Calculated properties

At the r2SCAN level, tetragonal barium copper telluride (BaCuTe2) [P4/nmm] shows an energy of formation of -1.08 eV per atom.

At the r2SCAN level, orthorhombic erbium tungsten carbide (ErWC2) [Pnma] shows an energy of formation of -0.44 eV per atom.

According to AMSET without the carriers' screening of phonons (r2SCAN's bands fitted to HSE06's, with spin-orbit coupling), orthorhombic barium lanthanum copper telluride (BaLaCuTe3) [Pnma] has a mobility of electrons at 600 K by AMSET of 15 cm²/(V s), a peak power factor with electrons at 600 K by AMSET of 3.6 μW/(cm K²), a Seebeck coefficient with 10¹⁹ electrons per cm³ at 600 K by AMSET of -306 μV/K, a peak figure of merit with electrons at 600 K for an assumed lattice of 0.19, a mobility of electrons at 600 K by AMSET along the second-best axis of 10 cm²/(V s) and a rate at which polar phonons scatter electrons in the pure crystal at 600 K of 234.6 per ps.

At the r2SCAN level, tetragonal intermetallic MnBe3 [P4/mmm] shows a net moment of 0.00 μB per atom.

According to r2SCAN+rVV10, monoclinic intermetallic Pd3AgBi [Cm] has an energy of formation of -0.17 eV per atom.

According to r2SCAN, rock-salt SnSb (110) has a work function of 4.52 eV.

At the vdW-DF3-opt2 level, hexagonal intermetallic Ba2RhAg [P63/mmc] shows a net moment of 0.00 μB per atom.

According to r2SCAN, Ge4Te3S [R3m] has a bulk modulus of 31 GPa.